An In atom (bonded to 6 O; 3.72 Å from the defect) at interstitial H (charge -1; as a hydroxyl; nearest metals Zn at 2.5 Å, Zn at 2.6 Å, Zn at 2.6 Å, Ga at 2.7 Å and In at 2.7 Å) in non-crystalline In–Ga–Zn oxide with [In]:[Ga]:[Zn] = 2:1:3 was studied in r²SCAN (remark: such values missed their lab check, which had only other elements; a learned potential made the glass; it may ionize in a larger cell; metals trap two of the electrons, and in HSE06 such forms are almost never as stable as charge +1), where its C_Q(¹¹⁵In) equals -208 MHz and its quadrupole asymmetry parameter η equals 0.88. Within r²SCAN, a cadmium-for-ruthenium substitution (Cd_Ru) in cubic ruthenium monosilicide (space group Pm-3m, No. 221) is found to have a QTAIM atomic charge q(Cd) of 0.23 e, a Cd magnetic moment of 0 μB, an Ω_rel of 9.3 Å3, a closest Cd-Si contact of 2.64 Å and a closest Cd-Ru contact of 2.92 Å.